Computed values

Rh<sub>3</sub>Li<sub>2</sub>NaO<sub>6</sub> (C2/m)
functional: PBEsol
mean separation ⟨d⟩ between sodium and its 6 closest neighbors: 2.269 Å
mean separation ⟨d⟩ between lithium and its 6 closest neighbors: 2.230 Å